Calculated properties

Nb5C2 (C2/c), (001) surface, 13.6 Å film by r2SCAN+SOC => electronic density of states near the Fermi level (within about 0.2 eV) 0.536 states/eV per atom
Y2Zn2Al, film, in (100) orientation,, with a thickness of about 10 Å, orientation given in the ordered crystal's own axes by r2SCAN => electronic density of states near the Fermi level (within about 0.2 eV) 0.921 states/eV per atom